Simulation summary

Calculations on Ru(cyclo[CH$_{2}$CHCHCHCHCH]) adsorbed at the (10$\bar{1}$5) face of Ru with optB88-vdW//rev-vdW-DF2 (remark: the same calculation in rev-vdW-DF2 missed its lab check) yield a formation energy (against Ru(s), CH4(g) and H2(g)) of 4.15 eV.
Calculations on Cp adsorbed on Ir(211) with r²SCAN+rVV10//rev-vdW-DF2 (remark: the same calculation in rev-vdW-DF2 missed its lab check) yield a formation energy (against CH4(g) and H2(g)) of 3.54 eV.
With r²SCAN+rVV10//rev-vdW-DF2, we obtain for SiCl$_{3}$ adsorbed on the Mo(111) surface (remark: the same calculation in rev-vdW-DF2 missed its lab check; some starts fell apart, so it may be short-lived) a formation energy (against HCl(g), SiH4(g) and H2(g)) of -5.37 eV.
Calculations on CHCO adsorbed on Rh(211) with rev-vdW-DF2 (remark: this method missed its lab check) yield a formation energy (against CH4(g), H2O(g) and H2(g)) of 1.91 eV.
With HISS, we obtain for N_O in a-InGaZnO$_{4}$ (cooling rate 270 K/ps) (original O coordination: 1 Ga at 1.88 Å, 2 In at 2.08 and 2.36 Å, 1 Zn at 2.28 Å, electron chemical potential at the CBM, referred to half a molecule each of N$_{2}$ and O$_{2}$) (remark: a learned potential made the glass; not checked against measurements, and a related check on crystals missed; one site in one model; includes a lasting rearrangement of the glass) a formation energy (charge +1) of 6.63 eV.